1. second transition state (TS2) on the pathway in which OH⁻ attacks InCl2(H2O)-AsH2 (a cluster representing InAs) in water and breaks its In–As bond, 3 further explicit waters, etchant at 1 mol/L, hydrolysis; at this point: In-As breaks: ωB97M-V/SMD//B3LYP-D4 In-As Wiberg bond order (bond to the leaving group) 0.10, intrinsic atomic orbital charge on the leaving As 0.13 e
2. a-InZnO (In:Zn = 5:1), O atom (neighbours Zn at 1.86 Å (which has 4 O), Zn at 2.01 Å (5 O), In at 2.12 Å (5 O), In at 2.27 Å (5 O); 2.72 Å from the defect) at an O vacancy (charge 0; the missing O was bonded to 2 In and 2 Zn; nearest metals In at 1.6 Å, Zn at 1.9 Å, In at 2.2 Å, Zn at 2.7 Å and In at 3.8 Å): HSE06 on r²SCAN geometries (remark: such values missed their lab check; a learned potential made the glass; it may ionize in a larger cell) quadrupole coupling C_Q of ¹⁷O 1.09 MHz, field-gradient asymmetry η 0.48